Mg6ZnO7 (magnesium zinc oxide) in R-3m, No. 166; PBEsol; lowest optical phonon at the zone centre (negative if imaginary) 92.34 cm⁻¹; mean electronic relative permittivity 3.395; mean lattice thermal conductivity at 300 K 15.68 W/(m K); lattice thermal conductivity across the c axis at 300 K 18.82 W/(m K); lattice thermal conductivity along the c axis at 300 K 9.409 W/(m K); mean lattice thermal conductivity at 300 K with a single isotope of each element 16.59 W/(m K)